Simulation summary

| formula | system | method | electron affinity [eV] |
|---|---|---|---|
| As1 F1 Sr1 Zn1 | thin film exposing the (100) face, around 8 angstroms thick, outermost arsenic swapped out for antimony | HSE06 | 2.46 |